When tetragonal PbSeTe$_{4}$Zn$_{4}$ [I4/mmm] is calculated with DFT-PBEsol, the mean density of states in a window of roughly ±0.2 eV centred on E$_{F}$ is 0.402 states/eV per atom. When monoclinic Ag$_{3}$Hg$_{2}$ [C2/m] is calculated with hybrid DFT (HSE06), the mean density of states in a window of roughly ±0.2 eV centred on E$_{F}$ is 0.229 states/eV per atom. We ran LDA (VWN) on RbF2 [I4/mmm] (+3% uniaxial strain along [100]) and found that its mean density of states in a window of roughly ±0.2 eV centred on E$_{F}$ is 1.348 states/eV per atom and its Fermi-surface average of v$_{F}$ is 1.311 10⁵ m/s. We ran DFT (r2SCAN) on tetragonal Ba$_{2}$RhRuSn$_{2}$ [P$\bar{4}$m2] and found that its mean density of states in a window of roughly ±0.2 eV centred on E$_{F}$ is 0.629 states/eV per atom, its Voigt–Reuss–Hill shear modulus is 21.81 GPa, its Young's modulus E in the Hill approximation is 54.68 GPa, its single-crystal elastic constant C11 is 101.8 GPa, its single-crystal elastic constant C12 is 38.62 GPa and its single-crystal elastic constant C13 is 18.94 GPa. We ran OFR2 on monoclinic In$_{3}$MgSr$_{2}$ [Cm] and found that its mean density of states in a window of roughly ±0.2 eV centred on E$_{F}$ is 0.403 states/eV per atom. When rhombohedral CuPd$_{2}$Sn$_{4}$ [R$\bar{3}$m] ((10$\bar{1}$0)-plane biaxial strain: +0.8%) is calculated with DFT (r2SCAN), the mean density of states in a window of roughly ±0.2 eV centred on E$_{F}$ is 0.356 states/eV per atom, the E(ε) − E(0) is 0.912 meV per atom and the avg. in-plane stress (+ = tension) is 0.892 GPa. We ran DFT (LDA) on TiNiCuAl [F-43m] (+1% biaxial strain in the (001) plane, other dimensions held) and found that its mean density of states in a window of roughly ±0.2 eV centred on E$_{F}$ is 0.530 states/eV per atom and its Fermi-surface average of v$_{F}$ is 3.111 10⁵ m/s. When orthorhombic titanium monosilicide [Cmcm] is calculated with DFT (LDA), the mean density of states in a window of roughly ±0.2 eV centred on E$_{F}$ is 0.364 states/eV per atom and the Fermi-surface average of v$_{F}$ is 3.443 10⁵ m/s. When cubic GeRhRuTi [F$\bar{4}$3m] (in the MnRuRhGe lattice) is calculated with HSE12, the mean density of states in a window of roughly ±0.2 eV centred on E$_{F}$ is 0.765 states/eV per atom and the Fermi-surface average of v$_{F}$ is 2.585 10⁵ m/s. We ran DFT (r2SCAN) on tetragonal CoMn$_{4}$Pd [P4/mmm] (remark: doubtful: it relaxed to a cell whose proportions differ from the given one's by over 8%) and found that its mean density of states in a window of roughly ±0.2 eV centred on E$_{F}$ is 0.613 states/eV per atom, its spin polarisation of the electronic states near the Fermi level is -47.62 % and its largest single-site spin moment (m$_{max}$) is 4.197 μ_B. We ran TM on rhombohedral CoRuSi$_{3}$V [R3m] and found that its mean density of states in a window of roughly ±0.2 eV centred on E$_{F}$ is 0.672 states/eV per atom. When orthorhombic Mo$_{2}$NiPt [Pmm2] (in the Mo$_{2}$PtAg lattice) is calculated with DFT (r2SCAN), the mean density of states in a window of roughly ±0.2 eV centred on E$_{F}$ is 0.843 states/eV per atom, the Fermi-surface average of v$_{F}$ is 3.263 10⁵ m/s, the directionally averaged bare plasma frequency is 4.722 eV and the directionally averaged resistivity–mean free path product is 9.797 10⁻¹⁶ Ω m². When orthorhombic RhSiY$_{2}$ [Amm2] is calculated with hybrid DFT (HSE06), the mean density of states in a window of roughly ±0.2 eV centred on E$_{F}$ is 0.584 states/eV per atom and the Fermi-surface average of v$_{F}$ is 3.449 10⁵ m/s. When Ir2CuAl6 [P-3m1] is calculated with hybrid DFT (HSE06), the mean density of states in a window of roughly ±0.2 eV centred on E$_{F}$ is 0.376 states/eV per atom. When monoclinic MoSTe [C2/m] is calculated with r²SCAN+rVV10, the mean density of states in a window of roughly ±0.2 eV centred on E$_{F}$ is 0.331 states/eV per atom. When cubic AlInSc [F$\bar{4}$3m] is calculated with DFT (r2SCAN), the mean density of states in a window of roughly ±0.2 eV centred on E$_{F}$ is 0.633 states/eV per atom, the Fermi-surface average of v$_{F}$ is 4.498 10⁵ m/s, the directionally averaged bare plasma frequency is 3.983 eV and the directionally averaged resistivity–mean free path product is 14.57 10⁻¹⁶ Ω m².